Calculated properties

La3CoAlS7 in P63
functional: DFT (r2SCAN)
energy of formation: -1.94 eV/atom

orthorhombic Ca2PtO4 in Pbam, at 300 kelvin
functional: DFT (r2SCAN)
frequency below which heat is carried (50%): 85 cm-1
frequency below which heat is carried (90%): 241 cm-1

orthorhombic Al2TiO5 in Cmc21, negative charge carriers (e⁻)
functional: HSE06+SOC
Seebeck coefficient at 600 K (doping 1e+18 per cm³): -795 μV/K
Seebeck coefficient at 600 K (doping 1e+19 per cm³): -597 μV/K
Seebeck coefficient at 600 K (doping 1e+20 per cm³): -398 μV/K
Seebeck coefficient at 600 K (doping 1e+21 per cm³): -200 μV/K

monoclinic RbCrCl3 in C2/c
functional: r²SCAN+U+rVV10
rms displacement at 298 K (Rb, a): 0.178 Å
rms displacement at 298 K (Rb, b): 0.170 Å
rms displacement at 298 K (Rb, c): 0.218 Å
rms displacement at 298 K (Cr, a): 0.137 Å
rms displacement at 298 K (Cr, b): 0.140 Å
rms displacement at 298 K (Cr, c): 0.137 Å

cubic ReTeS in F-43m
functional: hybrid DFT (HSE06)
electronic permittivity: 13.9
refractive index: 3.72
birefringence: 0.000
reflectance below the gap: 0.332
electronic polarisability: 12.6 Å³ per formula unit

CuPt-ordered InGaP2
functional: hybrid DFT (HSE06)
electronic permittivity: 9.14
refractive index: 3.02
birefringence: 0.013
reflectance below the gap: 0.253
electronic polarisability: 16.0 Å³ per formula unit

monoclinic HgZn2Te3 in Cc
functional: r²SCAN+rVV10
isochoric specific heat at 298 K: 0.203 J/(g K)

NbRhGe in Pnma, holes
functional: r²SCAN+SOC
remark: The undoped crystal's own electrons and holes change the coefficient by 10 μV/K or more up to 10²¹ per cm³ at 300 K, up to 10²¹ at 600 K and up to 10²¹ at 900 K, and the second set's often at heavier doping and lower temperature too. Those values hang on the overlap, and on giving electrons and holes the same relaxation time. HSE06 gives these bands no gap
Seebeck coefficient at 600 K (doping 1e+18 per cm³): 15 μV/K
Seebeck coefficient at 600 K (doping 1e+19 per cm³): 15 μV/K
Seebeck coefficient at 600 K (doping 1e+20 per cm³): 17 μV/K
Seebeck coefficient at 600 K (doping 1e+21 per cm³): 29 μV/K

GaOF in P41212, electrons
functional: HSE06+SOC
Seebeck coefficient at 300 K (doping 1e+18 per cm³): -368 μV/K
Seebeck coefficient at 300 K (doping 1e+19 per cm³): -181 μV/K
Seebeck coefficient at 300 K (doping 1e+20 per cm³): -53 μV/K

monoclinic Sr2CaPtO6 in P21/c, at 300 kelvin
functional: DFT (r2SCAN)
frequency below which heat is carried (50%): 53 cm-1
frequency below which heat is carried (90%): 132 cm-1

HfTi2Pd4As4 in Pm
functional: r²SCAN+SOC
remark: The undoped crystal's own electrons and holes change the coefficient by 10 μV/K or more up to 10²⁰ per cm³ at 300 K, up to 10²¹ at 600 K and up to 10²¹ at 900 K, and the second set's often at heavier doping and lower temperature too. Those values, of which some even have their sign reversed, hang on the overlap, and on giving electrons and holes the same relaxation time. r2SCAN can close a real gap. HSE06 gives these bands no gap
undoped conductivity over relaxation time (300 K): 14 ×10¹⁸ per Ω m s
undoped conductivity over relaxation time (600 K): 18 ×10¹⁸ per Ω m s
undoped conductivity over relaxation time (900 K): 22 ×10¹⁸ per Ω m s

rhombohedral MgSb2Te4 in R-3m, at 300 kelvin
functional: r²SCAN+rVV10
cubic forces at classical thermal displacements percent of harmonic: 23
four phonon percent of heat carrying phonons scattering: 9
tunnelling percent of conductivity: 10

Al2GeSe in I-42d
functional: DFT (r2SCAN)
highest polar longitudinal frequency: 414 cm-1

cubic Ni3Cu in Pm-3m
functional: DFT (r2SCAN)
mean phonon frequency (Ni): 204 cm-1
mean phonon frequency (Cu): 204 cm-1

half-Heusler TiRhSb
functional: DFT (r2SCAN)
Frohlich mass (hole): 1.0 m_e
Frohlich mass (electron): 0.69 m_e

NaDyNiWO6 in P21, at 300 K
functional: r²SCAN+U
lattice thermal conductivity: 4.3 W/(m K)
isotopically pure lattice thermal conductivity: 4.3 W/(m K)
lattice thermal conductivity in 100 nm grains: 2.7 W/(m K)
lattice thermal diffusivity: 1.5 mm²/s
isochoric heat capacity: 2.85 MJ/(m³ K)
heat capacity weighted anharmonic linewidth percent of frequency: 2.4